Compound & Space group & Theory & Real dielectric function ε$_{1}$(633 nm) & Imaginary permittivity ε″ at 633 nm \\
\hline
Cu3 Ir2 Sc4 & P$\bar{3}$m1 & r2SCAN & -3.4 & 18 \\
C1 S2 Ti6 & C2/m & r2SCAN & 0.20 & 21 \\
SrIn3 & P63/mmc & r2SCAN & -17 & 18 \\
HfNiPdZn & I-4m2 & r2SCAN & 3.4 & 24 \\
Cu1 Ga2 Hf1 & Cmcm & r2SCAN & 4.7 & 21 \\
Ca2NiCuN & P4/mmm & r2SCAN & 2.2 & 12 \\
Hf2NbB2 & P4/mbm & r2SCAN & -3.4 & 13 \\
Ag4 Ca1 Ga2 & R$\bar{3}$m & r2SCAN & -19 & 8.8 \\
Ag1 La2 Mg1 & P4/mmm & r2SCAN & -6.7 & 15 \\
Ba2MgGa3Ge4 & P-4m2 & r2SCAN & 9.3 & 20 \\
Hf1 Mg1 N1 Zr2 & P4/mmm & r2SCAN & 1.6 & 18 \\
Al1 C1 Mn2 & R3m & r2SCAN & 9.9 & 26 \\
La2PdZn4Si3 & P-4m2 & r2SCAN & 5.9 & 23 \\
Y3Au2Zn3 & Cmcm & r2SCAN & -10 & 10 \\
Nb6InBi & Pm-3 & r2SCAN & -0.22 & 27 \\
In5 Te1 & Cmmm & r2SCAN & -27 & 31 \\